Simulation summary

rutile titanium dioxide (P42/mnm), Ru at the Ti position (Ru_Ti), charge +3, spin 1/2, about Cs symmetry, nucleus: Ru with 6 O at 1.74 to 2.13 Å, part of the defect and with the most spin | r2SCAN on HSE06 geometries (remark: transition-metal guests' couplings missed their lab check; the orbital term is left out, and may be large) | ¹⁰¹Ru isotropic hyperfine constant 66.1 MHz | ¹⁰¹Ru anisotropic hyperfine constant b (A∥ = a + 2b) 29.0 MHz